DFT results

* AgSe2NbO7 [Cmcm, #63], Ga replacing Se, 1 out of 8: r²SCAN+D3(BJ) energy of substitution -1.28 eV
* YRh3B2 [P6/mmm, #191], N replacing B, 1 out of 12: r²SCAN-L (remark: doubtful: it includes the strain energy of another functional's geometry) energy of substitution 2.04 eV
* TaNbCo3Cu [R3m, #160], W replacing Ta, 1 out of 4: LDA (remark: doubtful: it includes the strain energy of another functional's geometry) energy of substitution 0.70 eV
* RbBi2 [Fd-3m], Pb substituting for Bi, 1 in 16: BLYP (remark: doubtful: it includes the strain energy of another functional's geometry) energy of substitution 0.21 eV
* CoSn2 [I4/mcm, #140], As replacing Co, 1 out of 8: vdW-DF2 (remark: doubtful: it includes the strain energy of another functional's geometry) energy of substitution 1.04 eV
* Ca2Ag4Al5 [Fmmm, #69], Cd replacing Al (site 3 of 3), 1 out of 15: SG4 (remark: doubtful: it includes the strain energy of another functional's geometry) energy of substitution 0.10 eV
* Fe3B4 [Immm, #71], S replacing B (9-fold site), 1 out of 20: HSE06 (remark: doubtful) energy of substitution 2.28 eV
* ZrV2O7 [Pa-3], Pd substituting for Zr, 1 in 4: PBEsol energy of substitution 10.45 eV
* NaLaS2O8 [P-1, #2], Eu replacing La, 1 out of 4: PBEsol energy of substitution 1.97 eV
* WSeTe [Pmmn], As substituting for Se, 1 in 8: r²SCAN+rVV10 energy of substitution 1.41 eV
* BaZnIn4 [P2_1/m, #11], Eu replacing Ba, 1 out of 4: r²SCAN energy of substitution 0.07 eV
* NaBa4B3N6 [Im-3m, #229], O replacing N, 1 out of 12: r²SCAN+D4 energy of substitution -1.35 eV
* MgGeO3 ilmenite, Er replacing Mg, 1 out of 8: PBEsol energy of substitution 0.31 eV
* In3AlAs2Sb2 [R3m, #160], Sn replacing In (next to 1 As and 3 Sb), 1 out of 12: SCAN (remark: doubtful: it includes the strain energy of another functional's geometry) energy of substitution 0.80 eV
* LaZrGe [I4/mmm], Sn substituting for Ge, 1 in 10: PBEsol energy of substitution 0.39 eV
* 6R-TaS2, Cd replacing Ta (site 2 of 2), 1 out of 8: optB86b-vdW (remark: doubtful: it includes the strain energy of another functional's geometry) energy of substitution 4.10 eV
* Sn3Si3CGe5 [Cm, #8], As replacing Ge (site 1 of 5), 1 out of 15: LDA (remark: doubtful: it includes the strain energy of another functional's geometry) energy of substitution 0.17 eV
* CdAlSbTe [R3m, #160], Zn replacing Cd, 1 out of 7: GAM energy of substitution 0.06 eV
* Ge7Si3 [I-4m2, #119], Ga replacing Ge (site 3 of 4), 1 out of 21: r²SCAN energy of substitution 0.28 eV
* Ni2AuIn2 [P4/mbm, #127], Zn replacing In, 1 out of 12: r²SCAN+rVV10 energy of substitution 0.36 eV
* Cd3SeTe2 [Cc], P substituting for Se, 1 in 6: PBEsol energy of substitution 1.83 eV
* MgCd2SeTe2 [Imm2, #44], Ga replacing Cd (next to 2 Se and 2 Te), 1 out of 10: r²SCAN+SOC (remark: doubtful: it includes the strain energy of another functional's geometry) energy of substitution 1.27 eV
* Mg6Sn5Bi [C2/m, #12], Sb replacing Sn (site 3 of 3), 1 out of 10: optB86b-vdW (remark: doubtful: it includes the strain energy of another functional's geometry) energy of substitution 0.04 eV
* SnSi5C6 [Cm, #8], Ge replacing Si (site 2 of 5), 1 out of 15: MACE-MPA-0 (machine-learned potential) energy of substitution 1.12 eV
* SrPd2Bi [R-3m], P substituting for Bi, 1 in 8: PET-OMat-S (machine-learned potential) energy of substitution 0.01 eV
* Mg6LaSc [P4/mmm, #123], Nb replacing Sc, 1 out of 4: PET-OMAD-S (machine-learned potential) energy of substitution 1.73 eV
* Zr3Ir2NiZn2Ga [Cm, #8], Hf replacing Zr (site 1 of 2), 1 out of 9: TPSS (remark: doubtful: it includes the strain energy of another functional's geometry) energy of substitution -0.01 eV
* Sr2Hf3S8 [C2/m, #12], P replacing S (site 2 of 3), 1 out of 16: PBEsol energy of substitution 2.79 eV
* Cu2HgSnSSe3 [Cm, #8], Cl replacing Se (site 1 of 2), 1 out of 12: LDA (remark: doubtful: it includes the strain energy of another functional's geometry) energy of substitution -0.03 eV
* Nb, Cr on a lattice site, 1 out of 32: AM05 (remark: doubtful: it includes the strain energy of another functional's geometry) energy of substitution 0.45 eV
* Al3B2P4As [Cm, #8], Ge replacing Al (next to 1 As and 3 P), 1 out of 21: PBEsol (remark: doubtful: the cell isn't fully relaxed) energy of substitution 1.39 eV
* M-YTaO4, Ru replacing Ta, 1 out of 4: optPBE-vdW (remark: doubtful: it includes the strain energy of another functional's geometry) energy of substitution 7.93 eV